LaCuC2 in Cmcm
functional: DFT-PBEsol
E_form: 0.03 eV per atom

Pt2AuZn3 in P4/mmm
functional: r²SCAN+D3(BJ)-ATM
E_form: -0.48 eV per atom

VNi2Zn in P4/mmm
functional: MACE-MPA-0 (machine-learned potential)
E_form: -0.23 eV per atom

ZrSnO4 in I-4m2
functional: SevenNet-l3i5 (machine-learned potential)
E_form: -2.43 eV per atom

Hf4RhIn in P4/mmm
functional: TPSS
E_form: -0.40 eV per atom

CsRb3C4N4 in Fmm2
functional: MACE-MPA-0 (machine-learned potential)
E_form: -0.30 eV per atom

LuAl2N3 in Imm2
functional: DFT-PBEsol
E_form: -1.41 eV per atom

Mg3ZrRh4 in R-3m
functional: DFT-r2SCAN
E_form: -0.71 eV per atom